Simulation summary

Crystal; Symmetry; System; Theory; Remark; Result
YCo4B; P6/mmm; -; r2SCAN meta-GGA; -; lowest energy change on exchanging the positions of two dissimilar atoms 1.65 eV
Ca3Al2O6; R-3m; (01-12) surface; HSE06, as a correction to r2SCAN+rVV10; "a learned potential puts a cut that couldn't be used 0.11 J/m² lower; the crystal distorts in a learned potential"; "ionization energy (HSE06) 4.68 eV; HSE06 electron affinity of the most stable surface -0.03 eV"
Bi3In3Se8; R-3m; (01-12) surface plane; r2SCAN+rVV10; -; γ_surf 0.32 J m-2
Zr2Ni3Al5; Cmc21; -; r2SCAN meta-GGA; -; average energy of a set of vacancies 1.86 eV
Hf2TcRu; Fm-3m; spin-unpolarized; r2SCAN meta-GGA; -; formation energy per atom -0.70 eV per atom
c-In2O3; -; -; the study of doping limits (r2SCAN, against HSE06's band edges); -; "E_pin(p-type) − E_VBM 0.94 eV; CBM energy minus n-type Fermi-level pinning energy -2.19 eV"
ZrB; Cmcm; -; r2SCAN meta-GGA; -; "shear modulus 130 GPa; elastic modulus 313 GPa"
CuAl3As2Se2; P-4m2; (001) surface plane; r2SCAN+rVV10; -; "CBM depth below vacuum (semi-local functional) 3.57 eV; ionization potential (semilocal DFT) 4.93 eV"